{"formula": "Pt1 Se4 Zr1", "sg": "P2/m, monoclinic", "xc": "PBE+D3(BJ)", "lowest zone-center optical phonon frequency (negative if imaginary) [cm⁻¹]": -114.7}
{"formula": "LiMnSb2", "sg": "P4/nmm", "xc": "PET-OMat-S (machine-learned potential)", "lowest zone-center optical phonon frequency (negative if imaginary) [cm⁻¹]": -67.01}
{"formula": "Hf1 Si4 W1 Zr2", "sg": "Pm, monoclinic", "xc": "PET-OMat-S (machine-learned potential)", "lowest zone-center optical phonon frequency (negative if imaginary) [cm⁻¹]": 107.4}
{"formula": "O6 Ti1 W1 Yb1", "sg": "P4mm, tetragonal", "xc": "PET-OMat-S (machine-learned potential)", "lowest zone-center optical phonon frequency (negative if imaginary) [cm⁻¹]": -88.25}